DFT results

pristine Ir(111), surface Ir atom (bonded to 9 Ir, and to Al of the adsorbate; level with the adsorbate-free surface's top heavy atom) beside intact adsorbed Al(NMe2)3, adsorbate coverage of 0.98 per nm² | r2SCAN+rVV10 | d$_{min}$(Ir–Ir) 2.68 Å | max. Ir-Ir bond distance 2.79 Å | d(Ir–Al_ads) 2.50 Å